First-principles data

compound; space group; system; functional; result
Ag5In2Sn; I4/mmm, #139; -; PET-OMat-S (machine-learned potential); lowest zone-center optical phonon frequency (negative if imaginary) -42.39 cm⁻¹
CaGeLi2Se4; I-42m, #121; -; DFT-PBEsol; lowest zone-center optical phonon frequency (negative if imaginary) 77.76 cm⁻¹
FePt5; C2/m, #12; -; PET-OMat-S (machine-learned potential); lowest zone-center optical phonon frequency (negative if imaginary) 70.36 cm⁻¹
Ti3NP; I4/mcm; -; DFT-PBEsol; lowest zone-center optical phonon frequency (negative if imaginary) -61.19 cm⁻¹
AlB2-type HfB2; P6/mmm; +3% uniaxial strain along [0001], other dimensions held; DFT-r2SCAN; lowest zone-center optical phonon frequency (negative if imaginary) 421.5 cm⁻¹
Li2SrSe2; P-3m1; -; MACE-MPA-0+D3(BJ) (machine-learned potential); lowest zone-center optical phonon frequency (negative if imaginary) 98.81 cm⁻¹
chalcopyrite InLiTe2; -; -; DFT-PBEsol; "lowest zone-center optical phonon frequency (negative if imaginary) 38.31 cm⁻¹; ε_∞ (isotropic average) 7.346; polarization-averaged long-wavelength refractive index 2.710"
Pd2AgGe; P4/mmm; -; DFT-PBEsol; lowest zone-center optical phonon frequency (negative if imaginary) 72.07 cm⁻¹